Computed values

When ordered Sr2NBr0.5I0.5 (space group R-3m) is calculated with hybrid DFT (HSE06), the ΔEf is -1.29 eV atom⁻¹.

When Cr2MnSe4 (space group P-1) is calculated with DFT (r2SCAN) (remark: doubtful), the ΔEf is -0.88 eV atom⁻¹.

When BInN2 (space group P-4m2) is calculated with DFT (LDA) (remark: doubtful: it includes the strain energy of another functional's geometry), the ΔEf is -0.27 eV atom⁻¹.

We ran DFT (LDA) on PdPt2Se3Te3 (space group R3) (remark: doubtful: it includes the strain energy of another functional's geometry) and found that its ΔEf is -0.39 eV atom⁻¹.

We ran DFT (r2SCAN) on Zr4SnC2Se (space group P-6m2) and found that its ΔEf is -1.16 eV atom⁻¹.

When AlCoTi2 (space group F-43m) is calculated with SevenNet-0 (machine-learned potential), the ΔEf is -0.32 eV atom⁻¹.

We ran PET-OMat-S (machine-learned potential) on Cd4S3Te (space group Pmn21) and found that its ΔEf is -0.59 eV atom⁻¹.

We ran vdW-DF-cx on GaLa2Pt (space group Amm2) (remark: doubtful: it includes the strain energy of another functional's geometry) and found that its ΔEf is -0.83 eV atom⁻¹.

When ordered Mg0.2Zn0.8Te0.8Se0.2 (space group I-4) is calculated with DFT (r2SCAN), the ΔEf is -0.70 eV atom⁻¹.

When CuNi (space group R-3m) is calculated with PET-OMat-S (machine-learned potential), the ΔEf is 0.01 eV atom⁻¹.

We ran WC on BaCaPtGa (space group R3m) (remark: doubtful: it includes the strain energy of another functional's geometry) and found that its ΔEf is -0.66 eV atom⁻¹.

We ran RPA@r2SCAN on BiO2SSc (space group P4mm) and found that its ΔEf is -2.19 eV atom⁻¹.

We ran DFT (LDA) on H3LiMg (space group R3c) (remark: doubtful: it includes the strain energy of another functional's geometry) and found that its ΔEf is -0.40 eV atom⁻¹.

We ran DFT (LDA) on Ag3CaMg2 (space group P4/mmm) (remark: doubtful: it includes the strain energy of another functional's geometry) and found that its ΔEf is -0.25 eV atom⁻¹.

We ran hybrid DFT (HSE06) on NaZrAsO5 (space group C2/c) and found that its ΔEf is -2.35 eV atom⁻¹.

When AgGaSeTe (space group I212121) is calculated with DFT-PBEsol, the ΔEf is -0.31 eV atom⁻¹.

We ran DFT (LDA) on ordered Hf1.5Ti0.5CN (space group P4/mmm) and found that its ΔEf is -1.63 eV atom⁻¹.

We ran hybrid DFT (HSE06) on Cd3Zn4Te7 (space group R3m) and found that its ΔEf is -0.59 eV atom⁻¹.

We ran r2SCAN+SOC on NbPdZn2 (space group P4/mmm) and found that its ΔEf is -0.30 eV atom⁻¹.

We ran BEEF-vdW on Ni3P4PdRu4 (space group P-43m) and found that its ΔEf is -0.48 eV atom⁻¹.

When Sc3Hf2ZrP6 (space group C2/m) is calculated with DFT-PBEsol, the ΔEf is -1.49 eV atom⁻¹.

We ran DFT (r2SCAN) on ZrAu2In (space group Pmmm) and found that its ΔEf is -0.43 eV atom⁻¹.

We ran PET-OMat-S (machine-learned potential) on IrMn3 (space group Pm-3m) and found that its ΔEf is -0.19 eV atom⁻¹.

We ran PET-OMAD-S (machine-learned potential) on InN6Sc5 (space group Pmmm) and found that its ΔEf is -1.70 eV atom⁻¹.

When B5P2AsBiSb (space group P1) is calculated with PET-OMat-S (machine-learned potential), the ΔEf is 0.15 eV atom⁻¹.

When Pb3Te4 (space group R-3m) is calculated with rVV10, the ΔEf is -0.22 eV atom⁻¹.

We ran DFT-PBEsol on GeSiSn (space group Imm2) and found that its ΔEf is 0.26 eV atom⁻¹.

We ran DFT (LDA) on SnSrTe4Tl2 (space group I-42m) (remark: doubtful: it includes the strain energy of another functional's geometry) and found that its ΔEf is -0.51 eV atom⁻¹.

When HfO4V2 (space group I41/amd) is calculated with hybrid DFT (HSE06), the ΔEf is -2.93 eV atom⁻¹.

When ordered BiSbS1.5Se1.5 (space group R3m) is calculated with r2SCAN+D3(BJ), the ΔEf is -0.35 eV atom⁻¹.

When ordered TaMo0.5W0.5S4 (space group P1) is calculated with optB86b-vdW (remark: doubtful: it includes the strain energy of another functional's geometry), the ΔEf is -1.11 eV atom⁻¹.

When CuHfNiPd (space group Pmmm) is calculated with PET-OMat-S (machine-learned potential), the ΔEf is -0.37 eV atom⁻¹.